[r²SCAN-D4//ωB97X-D3(BJ)] gas-phase dissociation SbEt3 → SbEt2 + C2H5 (remark: not checked against measurements): ΔE_diss(0 K) = 2.12 eV
[ωB97M-V//ωB97X-D3(BJ)] dissociation of ZrCl3(O2CH) into ZrCl2(O2CH) and Cl in the gas phase (remark: not checked against measurements): ΔE_diss(0 K) = 4.65 eV
[r²SCAN-D4//ωB97X-D3(BJ)] the gas-phase dissociation SnH2(NMe2)2 → SnH(NMe2)2 + H (remark: not checked against measurements): ΔE_diss(0 K) = 2.69 eV
[ωB97M-V//ωB97X-D3(BJ)] unimolecular gas-phase decomposition of Sn(NCO)4 to Sn(NCO)3 + NCO (remark: not checked against measurements): ΔE_diss(0 K) = 3.57 eV